Calculations on Hg impurity at the Σ5 (210)[001] symmetric tilt grain boundary in face-centered cubic Al (solute on the roomiest Al site, 0.89 nm² of boundary per solute atom) with r²SCAN (remark: this method missed its lab check) yield an energy of the segregated solute minus that of the solute on a substitutional site in bulk Al of -0.59 eV.